Simulation summary

ωB97M-V/C-PCM//B3LYP-D4 run on aqueous cleavage of the Si-N bond of Si(OPO(OH)2)(OH)2-NHSiH3 (a cluster model of nitride in phosphoric acid) by H3PO4, 3 further explicit waters, etchant at 1 mol/L, associative path (remark: this method missed its lab check; the change with temperature is unreliable; ωB97M-V's Si-N barriers are far below those from measured etch rates) finished: log10(k_Eyring/s⁻¹) per bond at 80 °C with 1 mol/L etchant = 5.5, log10(k_Eyring/s⁻¹) per bond at 160 °C with 1 mol/L etchant = 6.8
RPBE//rev-vdW-DF2 run on elementary step SiBr3I* → SiBr2I* + Br* over the silicon-terminated (021) facet of C49-phase TiSi2 (axis convention a < c < b) (remark: the reactant is unbound in this method, so this means little) finished: E_TS − E_IS, with the adsorbed reactant as initial state = 0.27 eV
binary-encounter-Bethe (BEB) theory on Hartree-Fock orbitals with an ωB97M-V threshold run on gaseous Ta(NEt)H3, name: (ethylimido)trihydridotantalum (remark: not checked against measurements; Hartree-Fock's electronic state may differ from DFT's) finished: electron-impact TICS at 10 eV = 0.0749 Å², electron-impact TICS at 12 eV = 0.607 Å², electron-impact TICS at 15 eV = 2.23 Å², electron-impact TICS at 20 eV = 5.45 Å², electron-impact TICS at 30 eV = 9.72 Å², electron-impact TICS at 50 eV = 12.9 Å²
RPBE run on B32 LiZn (remark: not checked against measurements) finished: A_FS (sum of spin-up and spin-down) = 33.9 Å⁻², mean Fermi velocity v_F = 10.4 ×10⁵ m/s, Fermi-level DOS per atom = 0.327 states/(eV atom)